Simulation summary

Crystal; Space group; Case; Method; Remark; ⁹¹Zr nuclear quadrupole coupling constant (NQCC) [MHz]; Voronoi spin population of the atom [electrons]
monoclinic zirconium oxide; -; complex formed by germanium incorporated on the zirconium sublattice and magnesium incorporated on the zirconium sublattice, charge -1, spin 1/2, about C1 symmetry, nucleus: Zr with 7 O at 2.05 to 2.31 Å, 3.64 Å from the atom with the most spin; PBEsol on HSE06 geometries; this charge is never the stable one; -30.3; 0.002
HZO; Pc, #7; complex formed by nitrogen incorporated on the oxygen sublattice and yttrium incorporated on the hafnium sublattice, polar orthorhombic phase, Hf and Zr in alternate (001) planes, charge +3, spin 1/2, on the O site with 2 Hf and 1 Zr at a mean 2.11 Å, about C1 symmetry, nucleus: Zr with 6 O at 1.99 to 2.24 Å and 1 N at 2.26 Å, 2.26 Å from the atom with the most spin; r²SCAN on HSE06 geometries; -; 54.4; 0.020